Calculated properties

compound & symmetry & case & theory & remark & work function [eV] & measured \\
\hline
monoclinic In$_{2}$Al$_{2}$Se$_{3}$Te$_{3}$ & Pm, monoclinic & two-dimensional crystal, 2-layer & PBE+D3(BJ) & doubtful & 5.2 & - \\
hcp Co & - & (10-10) surface plane, 10.8-Å-thick slab & DFT (PBE) & - & 4.7 & Co (P63/mmc): work function 5 eV (approximate mid-value of reported values) \\
orthorhombic platinum palladium germanide PtPdGe$_{2}$ & Pmn2$_{1}$, orthorhombic & (010) surface plane, 17.2-Å-thick slab & DFT (PBEsol) & - & 4.7 & - \\
tetragonal WSi$_{2}$ & I4/mmm, tetragonal & (001) surface plane, 15.6-Å-thick slab & DFT-LDA & - & 4.7 & WSi2 (I4/mmm): work function 4.62 eV \\